formula; symmetry; case; theory; result
AgIn₃Sb₂Te₂; P-4m2; +3% biaxial strain in the (001) plane, other dimensions held; optB88-vdW; "total energy per atom referenced to zero strain 15.01 meV atom⁻¹; mean in-plane stress σ∥ (positive = tensile) 2.047 GPa"
NaAg₄Br₅; I4/mmm; -1.6% biaxial strain in the (001) plane; vdW-DF-C09; "total energy per atom referenced to zero strain 3.511 meV atom⁻¹; mean in-plane stress σ∥ (positive = tensile) -1.556 GPa"
CdZn3S3Te; Cm; +1.5% uniaxial strain along [100]; Stillinger-Weber (force field); "total energy per atom referenced to zero strain 1.554 meV atom⁻¹; σ (uniaxial, tension positive) 1.429 GPa"
Ba2Ag2SeTeF2; P4mm; +1.5% biaxial strain in the (100) plane; PBEsol+D3(BJ); "total energy per atom referenced to zero strain 2.697 meV atom⁻¹; mean in-plane stress σ∥ (positive = tensile) 1.464 GPa"
MgZnSeTe; R3m; +1.6% biaxial strain in the (0001) plane, other dimensions held; r2SCAN; "total energy per atom referenced to zero strain 4.989 meV atom⁻¹; mean in-plane stress σ∥ (positive = tensile) 1.814 GPa"
HfGeO4; I41/a; +1.2% uniaxial strain along [100]; r2SCAN; "total energy per atom referenced to zero strain 1.540 meV atom⁻¹; σ (uniaxial, tension positive) 3.998 GPa"
Ti₇MnGe₄; C2/m; +1.6% biaxial strain in the (001) plane; PET-OMAD-S (machine-learned potential); "total energy per atom referenced to zero strain 7.623 meV atom⁻¹; mean in-plane stress σ∥ (positive = tensile) 4.902 GPa"
Ca₂CdIBr₅; Cm; +1.2% uniaxial strain along [010]; r2SCAN+D3(BJ); "total energy per atom referenced to zero strain 0.527 meV atom⁻¹; σ (uniaxial, tension positive) 0.435 GPa"
B₂AsN; P-4m2; +0.5% biaxial strain in the (001) plane; r2SCAN; "total energy per atom referenced to zero strain 0.663 meV atom⁻¹; mean in-plane stress σ∥ (positive = tensile) 2.216 GPa"
rock-salt SnSe; Fm-3m; -1.2% uniaxial strain along [110]; LDA; "total energy per atom referenced to zero strain 0.812 meV atom⁻¹; σ (uniaxial, tension positive) -0.764 GPa"
CaSnO3; R-3; +1% biaxial strain in the (0001) plane; PET-OMAD-S (machine-learned potential); "total energy per atom referenced to zero strain 2.284 meV atom⁻¹; mean in-plane stress σ∥ (positive = tensile) 2.742 GPa"
Ga3AlPAs3; P3m1; +2% biaxial strain in the (0001) plane; r2SCAN; "total energy per atom referenced to zero strain 9.735 meV atom⁻¹; mean in-plane stress σ∥ (positive = tensile) 3.394 GPa"